Computed values

We ran PBEsol on tetragonal CeRu₂As₂ [I4/mmm] and found that its ΔE_f is -0.7 eV/atom.